DFT results

[r2SCAN+rVV10 on r2SCAN geometries] Rh (space group Fm-3m), cleavage through a sheet of Ti on Rh sites in the (111) plane, 4.0 Ti per nm² or 1 per 4 primitive cells of the plane, neutral cell, cut between atomic planes 2.19 Å apart (remark: not checked against measurements; r2SCAN probably overstates the clean faces' magnetism): change in the rigid work of separation per Ti atom (from the pure crystal's) = 0.38 eV, peak traction (in rigid separation, estimated at r2SCAN's peak opening) = 37.5 GPa, relative change in the peak traction (from the pure crystal's, estimated at r2SCAN's peak opening) = 1.2 %